Calculated properties

hybrid DFT (HSE06) predicts that BaScPd2Sb2 (space group P-3m1) (remark: doubtful: it includes the strain energy of another functional's geometry) has an energy of formation of -1.19 eV/atom.

DFT (PBEsol) gives ScInAlN3 (space group P3m1) an energy of formation of -1.02 eV/atom.

hybrid DFT (HSE06) predicts that SnGeSc4Se8 (space group R3m) has an energy of formation of -1.39 eV/atom.

PET-OMat-S (machine-learned potential) predicts that CaZr2Mo (space group P4/mmm) has an energy of formation of 0.14 eV/atom.

r²SCAN+D3(BJ) gives InSbS3 (space group P3m1) an energy of formation of -0.58 eV/atom.

SCAN+rVV10 predicts that IrTl2PO8 (space group Cmmm) has an energy of formation of -1.08 eV/atom.

DFT (r2SCAN) predicts that Li3Y3Pd2PtSi3 (space group Cc) (remark: doubtful: it includes the strain energy of another functional's geometry) has an energy of formation of -0.77 eV/atom.

DFT (PBEsol) gives Y3LuC3 (space group Cc) an energy of formation of -0.32 eV/atom.

MACE-MPA-0 (machine-learned potential) gives Y2ScHf3Ir6 (space group Immm) (remark: doubtful: it relaxed to a cell whose proportions differ from the given one's by over 8%) an energy of formation of -0.86 eV/atom.

SOGGA11 gives Ni4BiSn2Sb (space group I4/mmm) an energy of formation of -0.08 eV/atom.

AM05 predicts that IrPd2NiSi4 (space group Pm) (remark: doubtful: it includes the strain energy of another functional's geometry) has an energy of formation of -0.64 eV/atom.

DFT (PBEsol) predicts that HfPd6Ag (space group Amm2) (remark: doubtful: it relaxed to a cell whose proportions differ from the given one's by over 8%) has an energy of formation of -0.47 eV/atom.

DFT (r2SCAN) gives V3MoGe8 (space group Immm) an energy of formation of -0.09 eV/atom.

DFT (PBEsol) gives CsErO2 (space group R-3m) an energy of formation of -2.59 eV/atom.

DFT (PBEsol) gives AuRhS2 (space group P63/mmc) an energy of formation of -0.40 eV/atom.

BLYP predicts that Ca2N2Br (space group C2/c) (remark: doubtful: it includes the strain energy of another functional's geometry) has an energy of formation of -1.40 eV/atom.

PET-OMat-S (machine-learned potential) gives RuAl3Co2 (space group P3m1) an energy of formation of 0.00 eV/atom.

DFT (PBEsol) predicts that PtNi3Cu2 (space group P-3m1) has an energy of formation of -0.04 eV/atom.

DFT (PBEsol) predicts that Sn3MgS4 (space group Pm-3m) has an energy of formation of -0.64 eV/atom.

DFT-LDA gives AgCd2InS4 (space group Cm) an energy of formation of -0.56 eV/atom.

TM predicts that Mg2Pd2Ga3 (space group C2/m) (remark: doubtful: it includes the strain energy of another functional's geometry) has an energy of formation of -0.52 eV/atom.

hybrid DFT (HSE06) predicts that TiRuNiSi3 (space group R3m) (remark: doubtful: it includes the strain energy of another functional's geometry) has an energy of formation of -0.52 eV/atom.

hybrid DFT (HSE06) predicts that Mo2SnC (space group R3m) (remark: doubtful: it includes the strain energy of another functional's geometry) has an energy of formation of 0.07 eV/atom.

DFT (PBEsol) predicts that Pd2Co13 (space group P-1) has an energy of formation of 0.06 eV/atom.

DFT (r2SCAN) gives Ca2Ni4AgAs3 (space group P-4m2) an energy of formation of -0.58 eV/atom.

DFT (r2SCAN) predicts that MgSc2Te4 (space group Ama2) has an energy of formation of -1.10 eV/atom.

r²SCAN+rVV10 predicts that Ba2SnI6 (space group R-3m) has an energy of formation of -1.74 eV/atom.

RPA@PBEsol predicts that NbRu4Ge3 (space group I4/mmm) (remark: doubtful: it includes the strain energy of another functional's geometry) has an energy of formation of -0.27 eV/atom.

mBEEF predicts that Na2Nb2Se3Te (space group P3m1) has an energy of formation of -0.96 eV/atom.

DFT (PBEsol) gives MnTcF6 (space group Fm-3m) (ferromagnetic order) an energy of formation of -2.21 eV/atom.

hybrid DFT (HSE06) predicts that Cu2HgSnSTe3 (space group Cm) (remark: doubtful: it includes the strain energy of another functional's geometry) has an energy of formation of -0.28 eV/atom.

DFT (r2SCAN) gives NaLa2Se3 (space group P-3m1) an energy of formation of -2.10 eV/atom.